Simulation summary

We ran r²SCAN on Pd9Al2In (space group Immm) (remark: doubtful: the cell and its end members may not have kept one structure) and found that its alloy formation enthalpy from the I4/mmm parent compounds Pd3In and Pd3Al is 3.333 meV per atom.